crystal & method & remark & result \\
\hline
C2/m Ti8Se3(001) on Fm-3m TaN(100) & r²SCAN+rVV10 & - & work of separation 3.06 J/m2; closest atomic contact across the interface 1.97 Å; Φ(Ti8Se3) − Φ(TaN) 1.01 eV \\
cubic ZrIr3(100)/tetragonal Cu2ZnSiTe4(001) stack & r²SCAN+rVV10 & this method failed a lab check: work of separation & work of separation 2.36 J/m2 \\